Task: estimate the RPBE//rev-vdW-DF2 result for adsorbed OH on Al/Cu-terminated θ-CuAl₂(101) (surface cell area 1.41 nm²) (remark: not checked against measurements; the surface itself rearranges; lies above a mixture of thinner and denser layers in rev-vdW-DF2).
Answer: adsorbate formation energy averaged over the layer, 2.1 nm⁻², with chemical potentials set by H₂O(g) and H₂(g) -0.83 eV, adsorbate formation energy averaged over the layer, 4.3 nm⁻², with chemical potentials set by H₂O(g) and H₂(g) -0.87 eV and adsorbate formation energy averaged over the layer, 6.4 nm⁻², with chemical potentials set by H₂O(g) and H₂(g) -0.90 eV

Task: estimate the optB88-vdW//rev-vdW-DF2 result for Al-terminated D023-ZrAl₃(110) covered by a CN adlayer (surface cell area 1.47 nm²) (remark: not checked against measurements; the surface itself rearranges; at best metastable in rev-vdW-DF2; may be far too high, as forms that rebuild the surface were set aside).
Answer: mean formation energy per adsorbate at 10.2 per nm², referenced to CH₄(g), NH₃(g) and H₂(g) 2.00 eV

Task: estimate the r2SCAN+rVV10//rev-vdW-DF2 result for an adlayer of EtCp on Rh(100) (surface cell area 1.82 nm²) (remark: not checked against measurements; a forced packing, past saturation; lies above a mixture of thinner and denser layers in rev-vdW-DF2).
Answer: adsorbate formation energy averaged over the layer, 3.3 nm⁻², with chemical potentials set by CH₄(g) and H₂(g) 5.64 eV

Q: What does r2SCAN+rVV10//rev-vdW-DF2 give for BH* on Ir(100) (surface cell area 1.19 nm²)?
A: The adsorbate formation energy averaged over the layer, 14.3 nm⁻², with chemical potentials set by BH₃(g) and H₂(g) is -2.40 eV, the adsorbate formation energy averaged over the layer, 15.9 nm⁻², with chemical potentials set by BH₃(g) and H₂(g) is -2.29 eV and the adsorbate formation energy averaged over the layer, 21.0 nm⁻², with chemical potentials set by BH₃(g) and H₂(g) is -1.89 eV.